Simulation summary

* LiMoSiAs in P4/nmm: linear response in PBEsol electron-phonon coupling constant λ 0.26
* BiNbS2 in R3m: DFT (r2SCAN) current spin polarisation (positive for majority spin) 0.0 %, lowest plasma frequency ωp along any direction 0.77 eV, maximum directional plasma frequency ωp,max 6.14 eV, ρ0λ 20.4 10⁻¹⁶ Ω m², (ρλ)_min (best transport axis) 13.9 10⁻¹⁶ Ω m², resistivity–mean free path product along the least favorable axis 293.4 10⁻¹⁶ Ω m²
* Ca₂SbO₃(OH)₃ in Cm: DFT (r2SCAN) optical dielectric constant 2.95, lowest optical phonon frequency at Γ 79 cm^-1, ω_max(Γ) with LO–TO splitting 3003 cm^-1, average frequency ω_avg of the polar lattice vibrations 321 cm^-1
* antifluorite potassium hexachloroplatinate(IV): hybrid DFT (HSE06) calculated minimum direct energy gap 3.15 eV
* calcium tin selenide (Ca₂SnSe₄) in Cmmm: r²SCAN+rVV10 with independent particles and HSE06's gap, at long wavelengths static birefringence Δn (IPA) 0.125, n(0) (IPA) 2.51
* intermetallic Pt₂CdZn in P4/mmm, pair: Cd Zn: a learned potential, in random cells that it relaxed and DFT didn't MLIP ordering energy (MLIP-relaxed cells, no DFT relaxation) 40 meV atom⁻¹
* Rb₂ZrBr₂Cl₄ in I4/m: r²SCAN+rVV10 formation energy per atom -2.18 eV atom⁻¹
* Li2H in R-3m: rev-vdW-DF2 ρ 0.71 g/cm^3, E_compound − E_competing phases 45 meV atom⁻¹, DOS(EF) 0.19 per eV per atom